At the DD-PBE0 level, LaAuSe2 in C2/m (on the lattice of LaAuS2) shows a calculated band gap Eg of 2.0 eV.

At the DFT (PBEsol) level, TiCuPtAl in F-43m, no. 216 (remark: without LO-TO splitting) shows a maximum zone-center phonon frequency (no LO-TO splitting) of 286 cm-1.

At the GW (G0W0 from HSE06) level, SnSi7 in Pmm2, no. 25 shows a calculated band gap Eg of 1.0 eV.

According to DFT (r2SCAN), cobalt phosphosulphide (CoPS) in Pmn21, no. 31 (+2% uniaxial strain along [100], other dimensions held) has a calculated minimum vertical band gap of 1.191 eV.

According to SevenNet-l3i5 (machine-learned potential), Ba2Sc2O5 in C2/m, no. 12 has a Voigt–Reuss–Hill shear modulus of 39.71 GPa, a Young's modulus (Voigt–Reuss–Hill average) of 101.0 GPa, a polycrystalline Poisson's ratio ν (Hill average) of 0.272, a longitudinal wave speed cL in a polycrystal of 5.151 km s⁻¹, a transverse elastic wave velocity in the polycrystal of 2.884 km s⁻¹ and a Debye temperature from elastic constants of 370.4 K.

At the DFT (r2SCAN) level, Sr2Au2ZnSi5 in Amm2, no. 38 (-0.5% uniaxial strain along [100]) shows a density of electronic states g(E) within roughly 0.2 eV on either side of the Fermi level of 0.349 states/eV per atom, an E(ε) − E(0) of 0.155 meV per atom and a uniaxial tensile stress (negative in compression) of -0.363 GPa.

At the rev-vdW-DF2 level, In2GaAlAs4 in I-4, no. 82 shows an atomic volume of 26 Å^3/atom.

According to SCAN0, Sr2AuAs in R3m, no. 160 has a calculated minimum vertical band gap of 1.621 eV.

According to r2SCAN+D3(BJ), TaPt in P4/nmm has a density of electronic states g(E) within roughly 0.2 eV on either side of the Fermi level of 0.422 states/eV per atom and a Fermi-surface average of vF of 6.049 10⁵ m/s.

At the rSCAN level, Pb3MgSe2Te2 in R3m, no. 160 shows a calculated minimum vertical band gap of 0.990 eV.

At the DFT (PBEsol) level, HfZrMo4 in F-43m, no. 216 shows a density of electronic states g(E) within roughly 0.4 eV on either side of the Fermi level of 0.600 states/eV per atom and an ω_max(Γ) of the simulation cell of 338.6 cm-1.

According to rVV10, Mg2PbSiP4 in I-4, no. 82 (remark: without LO-TO splitting) has a maximum zone-center phonon frequency (no LO-TO splitting) of 435 cm-1.